formula	symmetry	system	observed	functional	remark	result
Hg2SeTe	P3m1	uniaxial ε_[1-100] = +2.25%, ε_⊥ = 0	-	DFT-PBEsol	-	energy relative to the unstrained cell 3.032 meV/atom; uniaxial stress, positive in tension 1.371 GPa
MgVI4	P2/m	-	-	r²SCAN+D3(BJ)-ATM	-	volume 33.6 Å³ per atom
Y2AsTe	R3m	in the Sc2AsTe lattice	-	SCAN+rVV10	-	density of states within about 0.2 eV of the Fermi level 0.441 states/eV per atom; mean Fermi velocity 4.391 10⁵ m/s
RbMgAgTe2	I-4m2	-	-	DFT (LDA)	without LO-TO splitting	highest zone-center phonon frequency 262 cm⁻¹
Mg4Sn3GeN8	P1	-	-	DFT-r2SCAN	-	theoretical band gap 1.91 eV
Ba4Zn4SiGePb2	Imm2	-	-	DFT-PBEsol	-	longitudinal speed of sound in a polycrystal 3.449 km/s; transverse speed of sound in a polycrystal 2.014 km/s; elastic Debye temperature 216.1 K
CdZn2SeTe2	Imm2	-	-	MACE-MPA-0 (machine-learned potential)	-	highest zone-centre vibration of the computed cell 185.4 cm⁻¹
wurtzite AlP	-	(0001) in-plane biaxial strain of +0.8%	unstrained AlP (F-43m): thermal conductivity = 0.9 W/(cm K) (300 K); unstrained AlP (sphalerite, F-43m): thermal conductivity = 92 W/(m K) (300 K)	PET-OMat-S (machine-learned potential)	-	mean lattice thermal conductivity at 300 K 77.50 W/(m K); lattice thermal conductivity across the c axis at 300 K 78.66 W/(m K); lattice thermal conductivity along the c axis at 300 K 75.18 W/(m K); mean lattice thermal conductivity at 300 K with a single isotope of each element 77.50 W/(m K)
SrMg2Bi2	I4/mmm	(001) in-plane biaxial strain of +2%	-	DFT-HSE06	-	lattice constant a 4.653 Å; lattice constant c 14.76 Å; density 5.759 g/cm³; mean distance to the nearest neighbour 3.130 Å; shortest distance from Sr to its first shell of neighbours 3.773 Å; longest distance from Sr to its first shell of neighbours 3.773 Å
HgCd3Se3Te	P3m1	-	-	r²SCAN+rVV10	-	volume 30.0 Å³ per atom
AlB3SbAs3	Pm	-	-	DFT-PBEsol	without LO-TO splitting	highest zone-center phonon frequency 651 cm⁻¹
ZnPtPd2	P4/mmm	-	-	DFT-PBEsol	-	lowest optical phonon at the zone centre (negative if imaginary) 126.0 cm⁻¹; resistivity from phonons at 300 K (in the basal plane) 12.99 μΩ cm; resistivity from phonons at 300 K (along c) 11.98 μΩ cm; electron-phonon coupling constant λ 0.419; electrons' mean free path at 300 K 6.603 nm
Ga2SeI4	I4/mmm	-	-	PET-OMAD-S (machine-learned potential)	-	elastic constant C44 4.80 GPa; Poisson's ratio (Hill average) 0.288; longitudinal speed of sound in a polycrystal 2.402 km/s; transverse speed of sound in a polycrystal 1.310 km/s; elastic Debye temperature 134.2 K
TiAs2O6Cl2	P-3	-	-	HSE06+D3(BJ)	-	volume 19.2 Å³ per atom
HfTaGaC	P-3m1	(11-20) in-plane biaxial strain of -1%	-	PET-MAD-S 1.6 (machine-learned potential)	-	volume 15.0 Å³ per atom
YInS2	R-3m	-	-	MACE-MPA-0 (machine-learned potential)	-	elastic constant C44 15.65 GPa; Poisson's ratio (Hill average) 0.243; longitudinal speed of sound in a polycrystal 3.900 km/s; transverse speed of sound in a polycrystal 2.273 km/s; elastic Debye temperature 252.2 K
CaIn2PbBr6	R3	ε_[0001] = +3%, uniaxial	-	DFT-r2SCAN	-	volume 37.4 Å³ per atom
ZrTi2Ni3Si3	P3m1	+3% biaxial strain in the (0001) plane	-	DFT (LDA)	-	energy relative to the unstrained cell 25.65 meV/atom; mean in-plane stress, positive in tension 9.232 GPa
MgRhZn	Pm	-	-	DFT-PBEsol	-	density of states within about 0.2 eV of the Fermi level 0.328 states/eV per atom; shear modulus (Hill average) 37.24 GPa; Young's modulus (Hill average) 100.8 GPa; Drude plasma energy (mean over directions) 5.019 eV; resistivity times mean free path, ρλ (mean over directions) 13.96 10⁻¹⁶ Ω m²; Poisson's ratio (Hill average) 0.353
LiIn3	I4/mmm	-	-	r²SCAN+rVV10	-	volume 22.6 Å³ per atom
Bi2Br4ICl	Cm	-	-	rVV10	-	formation energy -1.01 eV per atom
Rb2SnTeO6	R3	-	-	TASK	doubtful	hole mass (harmonic mean over directions) 7.004 m_e
MnIn2S2Se2	P1	-	-	r²SCAN+rVV10	-	volume 26.1 Å³ per atom
LaPtCu4	P-6m2	-	-	DFT-r2SCAN	-	density of states within about 0.2 eV of the Fermi level 0.455 states/eV per atom; Drude plasma energy (mean over directions) 4.293 eV; Drude plasma energy (in the basal plane) 3.398 eV; Drude plasma energy (along c) 5.675 eV; resistivity times mean free path, ρλ (mean over directions) 15.13 10⁻¹⁶ Ω m²; resistivity times mean free path, ρλ (in the basal plane) 20.92 10⁻¹⁶ Ω m²
Fr2NaAlF6	Fm-3m	-	-	DFT-HSE06	-	volume 17.2 Å³ per atom
CO2	Cc	-	CO2 (cubic): refractive index = 1.4 (at 589 nm, solid CO2)	r²SCAN+D3(BJ)	-	mean electronic relative permittivity 3.067; long-wavelength refractive index (mean over directions) 1.751
BiScS3	P21/m	-	-	DFT-PBEsol	-	hole mass (harmonic mean over directions) 0.532 m_e; shear modulus (Hill average) 16.87 GPa; Young's modulus (Hill average) 43.33 GPa; Poisson's ratio (Hill average) 0.285; longitudinal speed of sound in a polycrystal 3.446 km/s
KNaAu2Se2	Amm2	-	-	GW (G0W0 from HSE06)	-	theoretical band gap 2.92 eV
Tl2Ga2S2TeSe	Pm	-	-	PET-MAD-S 1.6 (machine-learned potential)	-	formation energy -0.42 eV per atom
Au2In2Sb	P-3m1	ε_[11-20] = -1.5%, uniaxial	-	DFT-PBEsol	-	density of states within about 0.2 eV of the Fermi level 0.395 states/eV per atom
GaAl3N3P	Amm2	-	-	PET-OMat-S+D3(BJ) (machine-learned potential)	-	volume 12.7 Å³ per atom
TiF	R-3m	(0001) in-plane biaxial strain of +2%	-	rVV10	-	theoretical band gap 0.00 eV